Calculated properties

rev-vdW-DF2 gives 4H-silicon carbide (starting from the P63mc structure) a formation enthalpy of -0.26 eV per atom. In experiments on it, the formation enthalpy is -66.6 kJ/mol (4H). r2SCAN meta-GGA gives BaSrTi2O6 in Pmm2 an average volume per atom of 12.5 Å³/atom. DFT-LDA gives rhombohedral aluminum carbide in #166 a computed VBM–CBM gap of 1.29 eV. Experimentally, it has a band gap of 3.0 eV (approximate value). DFT (PBEsol) gives rhombohedral ordered AlP0.5As0.5 in #160 ((0001) in-plane biaxial strain of +3.6%, no out-of-plane cell relaxation) a strain energy per atom of 31.26 meV per atom and a mean in-plane normal stress in the tension-positive convention of 6.002 GPa.